When the band of the Si-O stretch of OH bonded to Si (mixed with the bend of OH bonded to Si; motion of the slab's own bonds; the 2nd highest in wavenumber of 3 such; one mode per cell) at the reacting site after the step O-H* + SiMe3Cl → O-SiMe3* + HCl on amorphous SiO2 with 4.1 OH per nm² (1.5 nm² cell) is calculated with rev-vdW-DF2 (remark: one small patch, and a learned potential made the glass; the product may have lower forms), the mean bond length ⟨r⟩ of the stretching bonds is 1.607 angstrom.